Computed values

r²SCAN predicts that Lu5Si3C (space group P63/mcm) (r2SCAN structure) has a ballistic conductance per area (across the (0001) plane) of 0.407 ×10¹⁵ S/m², a ballistic conductance per area (across the (10-10) plane) of 0.192 ×10¹⁵ S/m², a ballistic conductance per area (across the (11-20) plane) of 0.192 ×10¹⁵ S/m² and a ballistic conductance per area (across the (10-11) plane) of 0.341 ×10¹⁵ S/m².